Task: estimate the r²SCAN result for KGdS2 (R-3m) (remark: doubtful: it includes the strain energy of another functional's geometry).
Answer: formation energy -2.14 eV/atom

Task: estimate the RPA@r²SCAN result for tetragonal SrInBi$_2$ (#123).
Answer: formation energy -0.46 eV/atom

Q: What does PBEsol give for BaSrIr2 (Pmc21)?
A: The formation energy is -0.15 eV/atom.

Q: What does PET-OMAD-S (machine-learned potential) give for tetragonal AgIn$_3$Sb$_2$Se$_2$ (#115)?
A: The formation energy is -0.19 eV/atom.

Q: What does MACE-MPA-0 (machine-learned potential) give for triclinic Co$_2$V$_2$Se$_3$S$_3$ (#2) ((2,2) superlattice)?
A: The formation energy is -0.60 eV/atom.

Task: estimate the r²SCAN result for VSnO4 (P-421m) (2 + 2 superlattice).
Answer: formation energy -2.22 eV/atom

Q: What does BLYP give for Ba2PtCuBi2 (P-6m2) (remark: doubtful: it includes the strain energy of another functional's geometry)?
A: The formation energy is -0.73 eV/atom.

Task: estimate the r²SCAN result for Hf2Sc2IrNi2Zn (R-3m) (2 + 2 superlattice).
Answer: formation energy -0.61 eV/atom

Q: What does LDA give for orthorhombic CuIrAl$_{10}$ (#47) ((1,1) superlattice)?
A: The formation energy is -0.20 eV/atom.

Task: estimate the HSE06 result for trigonal Au$_2$InSn (#164) ((2,2) superlattice).
Answer: formation energy -0.20 eV/atom

Q: What does MACE-MPA-0+D3(BJ) (machine-learned potential) give for tetragonal MgSe (#136)?
A: The formation energy is -1.22 eV/atom.
When MgSe (NaCl type (B1), Fm-3m) is measured, the formation enthalpy is -272 kJ/mol (298 K).

Task: estimate the PBEsol result for rhombohedral RbCs$_2$Cu$_3$P$_2$ (#166).
Answer: formation energy -0.27 eV/atom